We ran r2SCAN meta-GGA on Bi on P's site in zinc-blende GaP (space group F-43m) and found that its Q$_{Bader}$(Bi), q = 0 is -0.41 e.
When Bi on S's site in stibnite Sb2S3 (space group Pnma) (on the 4c site with 3 Sb neighbours at a mean 2.75 Å) is calculated with r2SCAN+rVV10, the Q$_{Bader}$(Bi), q = +7 is 1.23 e, the Q$_{Bader}$(Bi), q = +5 is 1.10 e, the Q$_{Bader}$(Bi), q = +3 is 0.88 e, the Q$_{Bader}$(Bi), q = +1 is 0.48 e and the Q$_{Bader}$(Bi), q = -1 is -0.05 e.